r2SCAN ΔSCF predicts that an O atom (bonded to 4 Hf at 2.01 to 2.48 Å; 4.2 Å into the amorphous HfO2 from the electrode's outer plane) in a stack of amorphous HfO2 between Ti3AlC(001) electrodes (remark: atoms' shifts narrowly missed their lab check; one small model of the interface; the stack's own moments are left out; the shift's zero is unsure by a few tenths of an eV) has an O 1s CLS vs. mean BE in a-HfO₂ at 3–5.5 Å from the metal of 0.16 eV.

r2SCAN ΔSCF on r2SCAN+rVV10 geometries gives an O atom (in C4H8O; bonded to C, and to 3 Ti of the surface) of reacted butanal (turned into C4H9O2 (with OH from the slab, on Ti)) on TiN(111) covered by 2/3 ML O + 1/3 ML OH, both on the N sites that continue the bulk lattice (adsorbate coverage of 1.08 per nm²) (remark: its lab check passed, but had no case like this; an idealized termination; other products may be lower) an O 1s core-level binding energy relative to EF (calibrated against one experimental peak) of 531.70 eV.

CCSD(T)//ωB97X-D3(BJ) predicts that the gas-phase dissociative electron attachment e⁻ + Si(vinyl)Cl → Si(vinyl)⁻ + Cl (remark: not checked against measurements) has a thermochemical threshold at 0 K of 3.39 eV.

LAK on r2SCAN geometries gives an In atom (bonded to 6 O at 2.09 to 2.60 Å) in amorphous phase of In-Ga-Zn-O with 2:1:1 cation stoichiometry (defect-free, melt-quenched sample 7) (remark: such values missed their lab check, which had only other elements; a learned potential made the glass) a ¹¹⁵In quadrupolar coupling constant C_Q of -206 MHz.